{"formula": "iron (Fe)", "sg": "No. 225", "xc": "r2SCAN meta-GGA", "remark": "doubtful", "density of states within about 0.2 eV of the Fermi level [states/eV per atom]": 1.596, "mean Fermi velocity [10⁵ m/s]": 3.790, "shear modulus (Hill average) [GPa]": 184.2, "Young's modulus (Hill average) [GPa]": 462.5, "elastic constant C11 [GPa]": 454.1, "elastic constant C12 [GPa]": 245.5, "experiment": "Fe (α, Im-3m): shear modulus = 82 GPa (293 K), Young's modulus = 210 GPa (293 K)"}
{"formula": "Ta-W-Ag compound Ta3W4Ag", "sg": "No. 6", "case": "at a pressure of 15 GPa", "xc": "DFT (PBE)", "density of states within about 0.2 eV of the Fermi level [states/eV per atom]": 0.673}
{"formula": "BaSrFeBiO6", "sg": "No. 216", "xc": "DFT (PBEsol)", "remark": "not the ground state; doubtful", "density of states within about 0.2 eV of the Fermi level [states/eV per atom]": 0.116, "spin polarisation near the Fermi level [%]": -79.88}
{"formula": "Ti2NbTaSi4", "sg": "Pmmm", "case": "-0.8% biaxial strain in the (010) plane", "xc": "DFT (PBEsol)", "remark": "doubtful: the k-mesh, or the interpolation on it, may be too coarse", "density of states within about 0.2 eV of the Fermi level [states/eV per atom]": 0.534}
{"formula": "Pt2Ni2GeSi3", "sg": "Pm", "case": "-1.6% biaxial strain in the (001) plane", "xc": "r2SCAN meta-GGA", "density of states within about 0.2 eV of the Fermi level [states/eV per atom]": 0.239}
{"formula": "W-Cu compound WCu", "sg": "No. 129", "xc": "DFT (PBE)", "density of states within about 0.2 eV of the Fermi level [states/eV per atom]": 0.527, "mean Fermi velocity [10⁵ m/s]": 4.002}
{"formula": "Cr3Si-type V3Au", "xc": "DFT (PBE)", "density of states within about 0.2 eV of the Fermi level [states/eV per atom]": 1.777}
{"formula": "Fe-Co-Ni compound Fe2Co2Ni", "sg": "No. 160", "xc": "LDA (VWN)", "density of states within about 0.2 eV of the Fermi level [states/eV per atom]": 1.352, "spin polarisation near the Fermi level [%]": -20.19, "largest spin moment on one atom [μB]": 2.113}
{"formula": "C15 ZrNi2", "xc": "DFT-LDA", "density of states within about 0.2 eV of the Fermi level [states/eV per atom]": 1.020}
{"formula": "Hf2Ni2Sn", "sg": "P4/mbm", "xc": "MS2", "density of states within about 0.2 eV of the Fermi level [states/eV per atom]": 0.425}
{"formula": "ScHf3", "sg": "P63/mmc", "xc": "DFT (PBE)", "density of states within about 0.2 eV of the Fermi level [states/eV per atom]": 0.737}
{"formula": "η-AuSn4", "sg": "Ccce", "case": "on the lattice of CuSn4", "xc": "DFT (PBEsol)", "density of states within about 0.2 eV of the Fermi level [states/eV per atom]": 0.406}
{"formula": "beta′-CuZn", "xc": "revPBE", "density of states within about 0.2 eV of the Fermi level [states/eV per atom]": 0.251, "mean Fermi velocity [10⁵ m/s]": 12.81}
{"formula": "hafnium titanium molybdenum nitride (HfTiMoN3)", "sg": "No. 156", "xc": "PBE+SOC", "density of states within about 0.2 eV of the Fermi level [states/eV per atom]": 0.531}
{"formula": "La2TiFeO6", "sg": "P4/mmm", "xc": "r2SCAN meta-GGA", "density of states within about 0.2 eV of the Fermi level [states/eV per atom]": 0.235, "spin polarisation near the Fermi level [%]": -65.99, "largest spin moment on one atom [μB]": 3.686}
{"formula": "MgSnN2", "sg": "R-3m", "xc": "revTPSS", "density of states within about 0.2 eV of the Fermi level [states/eV per atom]": 0.313, "mean Fermi velocity [10⁵ m/s]": 2.805}
{"formula": "epsilon-Cu3Sn", "sg": "No. 59", "xc": "r²SCAN+rVV10", "density of states within about 0.2 eV of the Fermi level [states/eV per atom]": 0.255}
{"formula": "β-Ti3Au", "case": "(001) biaxial strain, ε = +2%", "xc": "revTPSS", "density of states within about 0.2 eV of the Fermi level [states/eV per atom]": 1.034}
{"formula": "LaPd2Ge2", "sg": "I4/mmm", "case": "+3% uniaxial strain along [100]", "xc": "DFT (PBE)", "density of states within about 0.2 eV of the Fermi level [states/eV per atom]": 0.547, "energy relative to the unstrained cell [meV/atom]": 5.532, "uniaxial stress, positive in tension [GPa]": 3.132}
{"formula": "tantalum(IV) sulfide (TaS2)", "sg": "No. 166", "xc": "r²SCAN+rVV10", "density of states within about 0.2 eV of the Fermi level [states/eV per atom]": 0.487, "mean Fermi velocity [10⁵ m/s]": 5.431}
{"formula": "zirconium molybdenum silicide (Zr3Mo3Si2)", "sg": "No. 155", "case": "(0001) biaxial strain, ε = -1%", "xc": "DFT (PBEsol)", "density of states within about 0.2 eV of the Fermi level [states/eV per atom]": 1.091, "energy relative to the unstrained cell [meV/atom]": 3.157, "mean in-plane stress, positive in tension [GPa]": -2.866}
{"formula": "scandium aluminum nitride (Sc3AlN)", "sg": "No. 221", "xc": "revTPSS", "density of states within about 0.2 eV of the Fermi level [states/eV per atom]": 0.439}
{"formula": "Ga-Sn compound GaSn3", "sg": "No. 225", "xc": "DFT (PBE)", "density of states within about 0.2 eV of the Fermi level [states/eV per atom]": 0.675}
{"formula": "silver nickel fluoride (AgNiF4)", "sg": "No. 65", "xc": "DFT-LDA", "remark": "doubtful", "density of states within about 0.2 eV of the Fermi level [states/eV per atom]": 0.429, "spin polarisation near the Fermi level [%]": 25.17}